Computed values

Within r2SCAN meta-GGA, Mn4CuZnGa2 in R-3m is found to have a ΔEf of -0.14 eV/atom.